{"formula": "a-InGaZnO₄ (cooling rate 3 K/ps)", "case": "In atom (with a share of the trapped electrons; neighbours O at 2.14, 2.18 and 2.29 Å; nearest metal In at 2.84 Å; 3.81 Å from the defect) at an O vacancy holding one H (charge -1; as H on metal; the missing O was bonded to 1 In, 1 Ga and 2 Zn; nearest metals Zn at 1.6 Å, Zn at 1.9 Å, Ga at 2.2 Å, In at 2.6 Å and Ga at 3.0 Å)", "xc": "r²SCAN", "remark": "not checked against measurements; a learned potential made the glass; metals trap two of the electrons, and in HSE06 such forms are almost never as stable as charge +1; without the cell's charged background, about 0.2 eV higher per unit of positive charge; with the core hole its sign may differ", "In 1s BE shift (initial state only) vs. mean In BE of the defect-free film [eV]": 0.33, "initial-state In 1s core-level binding energy shift relative to the same atom in the defect-free structure [eV]": 0.39}
{"formula": "In₂O₃ (amorphous)", "case": "In atom (bonded to 6 O; 3.30 Å from the defect) at an O vacancy (charge +2; the missing O was bonded to 4 In; nearest metals In at 2.5 Å, In at 2.6 Å, In at 2.6 Å, In at 2.8 Å and In at 3.3 Å)", "xc": "r²SCAN", "remark": "not checked against measurements; a learned potential made the glass; without the cell's charged background, about 0.2 eV higher per unit of positive charge; with the core hole its sign may differ", "In 1s BE shift (initial state only) vs. mean In BE of the defect-free film [eV]": -0.11, "initial-state In 1s core-level binding energy shift relative to the same atom in the defect-free structure [eV]": 0.15}
{"formula": "amorphous InGaZnO_x (In/Ga/Zn molar ratio 10/1/1)", "case": "In atom (bonded to 6 O; 3.64 Å from the defect) at interstitial H (charge -1; as a hydroxyl; nearest metals Zn at 2.3 Å, Ga at 2.4 Å, In at 2.6 Å, In at 2.6 Å and In at 2.9 Å)", "xc": "r²SCAN", "remark": "not checked against measurements; a learned potential made the glass; it may ionize in a larger cell; metals trap two of the electrons, and in HSE06 such forms are almost never as stable as charge +1; includes a lasting rearrangement of the glass; without the cell's charged background, about 0.2 eV higher per unit of positive charge; with the core hole its sign may differ", "In 1s BE shift (initial state only) vs. mean In BE of the defect-free film [eV]": 0.00, "initial-state In 1s core-level binding energy shift relative to the same atom in the defect-free structure [eV]": 0.29}
{"formula": "amorphous oxide of In and Ga in the atomic ratio 1:1", "case": "In atom (bonded to 6 O; 3.86 Å from the defect) at interstitial H (charge -1; as H on metal; nearest metals Ga at 1.6 Å, Ga at 2.5 Å, Ga at 2.5 Å, In at 2.9 Å and Ga at 3.2 Å)", "xc": "r²SCAN", "remark": "not checked against measurements; a learned potential made the glass; usually not the lowest form at this charge; without the cell's charged background, about 0.2 eV higher per unit of positive charge; with the core hole its sign may differ", "In 1s BE shift (initial state only) vs. mean In BE of the defect-free film [eV]": 0.25, "initial-state In 1s core-level binding energy shift relative to the same atom in the defect-free structure [eV]": 0.00}
{"formula": "amorphous In-Ga-Zn oxide (In:Ga:Zn = 4:2:3)", "case": "In atom (bonded to 5 O; 3.39 Å from the defect) at interstitial H (charge +1; as a hydroxyl; nearest metals Ga at 2.4 Å, Zn at 2.5 Å, In at 2.5 Å, Zn at 2.7 Å and In at 2.7 Å)", "xc": "r²SCAN", "remark": "not checked against measurements; a learned potential made the glass; without the cell's charged background, about 0.2 eV higher per unit of positive charge; with the core hole its sign may differ", "In 1s BE shift (initial state only) vs. mean In BE of the defect-free film [eV]": 0.44, "initial-state In 1s core-level binding energy shift relative to the same atom in the defect-free structure [eV]": 0.12}